DFT results

KLaFe(CN)6 [P-31c]; HSE; clamped-ion dielectric permittivity ε(∞) 2.79; RI 1.67; Δn 0.009; sub-bandgap reflectance 0.063; electronic part of the polarisability (αel) 24.4 Å³ per formula unit
TlSmP2Se6 [P21, No. 4]; r²SCAN and r²SCAN+rVV10; clamped-ion dielectric permittivity ε(∞) 7.46; ε_ion 4.93; RI 2.73; Δn 0.051; sub-bandgap reflectance 0.215; electronic part of the polarisability (αel) 42.8 Å³ per formula unit
strontium nickel oxide Sr3Ni2O6 [R-3c, No. 167]; r²SCAN+U and HSE06; clamped-ion dielectric permittivity ε(∞) 4.55; ε_ion 8.07; RI 2.13; Δn 0.177; sub-bandgap reflectance 0.131; electronic part of the polarisability (αel) 18.1 Å³ per formula unit
rubidium calcium hydride Rb2CaH4 [I4/mmm, No. 139]; r²SCAN; clamped-ion dielectric permittivity ε(∞) 2.79; ε_ion 5.67; RI 1.67; Δn 0.010; sub-bandgap reflectance 0.063; electronic part of the polarisability (αel) 13.2 Å³ per formula unit
defect antifluorite Li6CoO4; HSE; clamped-ion dielectric permittivity ε(∞) 3.02; RI 1.74; Δn 0.040; sub-bandgap reflectance 0.073; electronic part of the polarisability (αel) 9.38 Å³ per formula unit
BiCu3S3 [P212121]; HSE; clamped-ion dielectric permittivity ε(∞) 8.46; RI 2.91; Δn 0.200; sub-bandgap reflectance 0.238; electronic part of the polarisability (αel) 22.9 Å³ per formula unit
Sr3LaZnRuO8 [Amm2, No. 38]; HSE; clamped-ion dielectric permittivity ε(∞) 4.53; RI 2.13; Δn 0.037; sub-bandgap reflectance 0.130; electronic part of the polarisability (αel) 25.0 Å³ per formula unit
Cu2CdSiTeSe3 [Cm, No. 8]; HSE; clamped-ion dielectric permittivity ε(∞) 7.68; RI 2.77; Δn 0.057; sub-bandgap reflectance 0.221; electronic part of the polarisability (αel) 31.3 Å³ per formula unit
langasite-type Ca3Al3NbSi2O14; r²SCAN; clamped-ion dielectric permittivity ε(∞) 3.16; ε_ion 11.9; RI 1.78; Δn 0.052; sub-bandgap reflectance 0.078; electronic part of the polarisability (αel) 27.3 Å³ per formula unit
monoclinic Na3YCl6 [P21/c]; r²SCAN and r²SCAN+rVV10; clamped-ion dielectric permittivity ε(∞) 2.69; RI 1.64; Δn 0.010; sub-bandgap reflectance 0.059; electronic part of the polarisability (αel) 20.9 Å³ per formula unit; largest ωLO among the polar modes 318 cm⁻¹
barium strontium oxide Ba3Sr4O7 [Immm, No. 71]; r²SCAN; clamped-ion dielectric permittivity ε(∞) 3.70; ε_ion 32.9; RI 1.92; Δn 0.007; sub-bandgap reflectance 0.100; electronic part of the polarisability (αel) 30.0 Å³ per formula unit
magnesium hafnium molybdenum oxide MgHfMoO6 [P42nm, No. 102]; r²SCAN (remark: has imaginary modes); clamped-ion dielectric permittivity ε(∞) 5.37; RI 2.32; Δn 0.070; sub-bandgap reflectance 0.158; electronic part of the polarisability (αel) 14.6 Å³ per formula unit; largest ωLO among the polar modes 850 cm⁻¹
Bi3Ga5O12 [Ia-3d]; HSE; clamped-ion dielectric permittivity ε(∞) 4.73; RI 2.18; Δn 0.000; sub-bandgap reflectance 0.137; electronic part of the polarisability (αel) 32.6 Å³ per formula unit
Sr2Ni(PO4)2 [P21/c, No. 14]; HSE; clamped-ion dielectric permittivity ε(∞) 2.72; RI 1.65; Δn 0.030; sub-bandgap reflectance 0.060; electronic part of the polarisability (αel) 15.2 Å³ per formula unit
calcium scandium osmium oxide Ca2ScOsO6 [P21/c, No. 14]; HSE; clamped-ion dielectric permittivity ε(∞) 4.77; RI 2.18; Δn 0.034; sub-bandgap reflectance 0.138; electronic part of the polarisability (αel) 15.8 Å³ per formula unit
cesium lutetium sulfide CsLuS2 [R-3m, No. 166]; r²SCAN and r²SCAN+rVV10; clamped-ion dielectric permittivity ε(∞) 4.77; ε_ion 6.64; RI 2.18; Δn 0.130; sub-bandgap reflectance 0.138; electronic part of the polarisability (αel) 14.5 Å³ per formula unit
indium aluminum nitride InAl2N3 [Cmc21, No. 36]; HSE; clamped-ion dielectric permittivity ε(∞) 4.88; RI 2.21; Δn 0.044; sub-bandgap reflectance 0.142; electronic part of the polarisability (αel) 9.59 Å³ per formula unit
cryolite-type Na3CrF6; HSE; clamped-ion dielectric permittivity ε(∞) 1.99; RI 1.41; Δn 0.004; sub-bandgap reflectance 0.029; electronic part of the polarisability (αel) 7.19 Å³ per formula unit
gallium iridium selenide GaIrSe3 [Pnma, No. 62]; r²SCAN; clamped-ion dielectric permittivity ε(∞) 8.41; ε_ion 1.72; RI 2.90; Δn 0.483; sub-bandgap reflectance 0.237; electronic part of the polarisability (αel) 20.9 Å³ per formula unit
In2MoSbO8 [Cmmm]; HSE; clamped-ion dielectric permittivity ε(∞) 4.63; RI 2.15; Δn 0.314; sub-bandgap reflectance 0.134; electronic part of the polarisability (αel) 19.1 Å³ per formula unit
tungsten telluride WTe2 [R3m, No. 160]; r²SCAN and r²SCAN+rVV10; clamped-ion dielectric permittivity ε(∞) 14.3; ε_ion 0.66; RI 3.78; Δn 1.380; sub-bandgap reflectance 0.338; electronic part of the polarisability (αel) 15.1 Å³ per formula unit
Sr2BiCoO6 [I4/m]; HSE; clamped-ion dielectric permittivity ε(∞) 5.45; RI 2.33; Δn 0.187; sub-bandgap reflectance 0.160; electronic part of the polarisability (αel) 18.8 Å³ per formula unit
magnesium scandium indium sulfide MgScInS4 [Imma, No. 74]; HSE; clamped-ion dielectric permittivity ε(∞) 5.80; RI 2.41; Δn 0.036; sub-bandgap reflectance 0.171; electronic part of the polarisability (αel) 22.5 Å³ per formula unit
MnGe2Te2F2 [P-4m2, No. 115]; r²SCAN and PBEsol+U (remark: has imaginary modes); clamped-ion dielectric permittivity ε(∞) 12.1; RI 3.48; Δn 0.733; sub-bandgap reflectance 0.307; electronic part of the polarisability (αel) 27.5 Å³ per formula unit; largest ωLO among the polar modes 344 cm⁻¹